DFT results

formula  space group  case  method  result
TlY2BiO7  P2_1/c, monoclinic  -  r²SCAN  enthalpy of formation -2.2 eV atom⁻¹
MgZr3N  Pm-3m  dilute Cu solute  r²SCAN  enthalpy of solution of Cu 0.11 eV; solution energy of Cu at the solubility limit 0.71 eV; lattice volume change per dissolved copper atom -6.6 Å^3; excess of the dissolution enthalpy at saturation over its element-referenced value 0.60 eV